GW (G₀W₀@r²SCAN) run on Sr₂SnS₄ [Ama2, no. 40] finished: theoretical band gap = 4.2 eV
hybrid DFT (HSE06) run on C₁₄H₁₄Cl₂Zr [C2/c, no. 15] finished: theoretical band gap = 3.3 eV
hybrid DFT (HSE06) run on Au(O₂)F [C222₁, no. 20] finished: theoretical band gap = 1.9 eV
hybrid DFT (HSE06) run on Sr₂BiOsO₆ [C2/m, no. 12] finished: theoretical band gap = 2.0 eV